Simulation summary

With B1WC, we obtain for CdHgZn2Se4 [Cm] (-1% uniaxial strain along [100]) a calculated smallest direct gap of 1.179 eV.
With PBEsol+D3(BJ), we obtain for Mg2SiGeAs4 [I-4] (remark: doubtful: it includes the strain energy of another functional's geometry) a formation energy of -0.21 eV/atom.
Calculations on Zn2Cd2SSeTe2 [Fmm2] with HSE06 hybrid DFT yield a calculated band gap of 1.43 eV.
Calculations on NiPtFe [No. 107] with DFT (PBEsol) yield a longitudinal speed of sound in a polycrystal of 5.163 km/s, a transverse speed of sound in a polycrystal of 2.720 km/s and an elastic Debye temperature of 391.0 K.